{"formula": "rhombohedral Li₂Ca(CO₃)₂", "sg": "R3̄, no. 148", "xc": "r2SCAN+rVV10", "electron band mass [m0]": 2.40}
{"formula": "monoclinic Cs₂Ac₂NpSe₆", "sg": "C2/m, no. 12", "xc": "r2SCAN+rVV10", "electron band mass [m0]": 13.00}